We ran hybrid DFT (HSE06) on low-density a-InGaZnO₄ (5.53 g/cm³) with interstitial H (Fermi level at the conduction band minimum, against ½H2) (remark: a learned potential made the glass; not checked against measurements) and found that its root-mean-square deviation of the formation energy from its site average, charge +1 is 0.25 eV and its site-to-site standard deviation of the defect formation energy (q = -1, hydride only for q = -1) is 0.31 eV.